[HSE06] BaNiGe2 (space group R-3m): theoretical bandgap energy = 0.0 eV
[HSE06] Pt2NiAl3 (space group R3m): cell volume per atom = 16 A^3/atom
[WC] MgZr2N (space group C2/m) (remark: doubtful: it includes the strain energy of another functional's geometry): ΔE_f = -1.1 eV/atom
[PET-OMat-S+D3(BJ) (machine-learned potential)] In2PAs (space group R-3m): C44 = 23.40 GPa, ν_H = 0.289, empirically estimated Vickers hardness = 3.947 GPa, longitudinal sound speed in the polycrystalline material = 4.158 km s⁻¹, transverse acoustic velocity v_T in polycrystalline form = 2.266 km s⁻¹, Debye temperature from elastic constants = 249.7 K
[PBEsol] HfZrPt2AlBi (space group I-4), +2% uniaxial strain parallel to [001]: harmonic mean of the directional hole effective masses = 0.574 m0, E_strained − E_unstrained = 3.540 meV atom⁻¹, uniaxial stress (tension positive) = 2.716 GPa
[EAM (force field)] A15 Mo3Al (space group Pm-3n), biaxial ε_∥ = +0.75%, (111) plane: E_strained − E_unstrained = 1.926 meV atom⁻¹, mean in-plane stress (negative in compression) = 2.496 GPa
[LDA] TiCrAl6 (space group P4/mmm) (remark: doubtful): cell volume per atom = 14 A^3/atom
[r2SCAN] Ti2WRu4Co (space group C2/m): density = 10.98 g/cc, avg. NN distance r_NN = 2.625 angstrom, a-axis length = 6.821 angstrom, b-axis length = 8.164 angstrom, lattice constant c = 5.251 angstrom, lattice angle β of the conventional cell = 129.8 °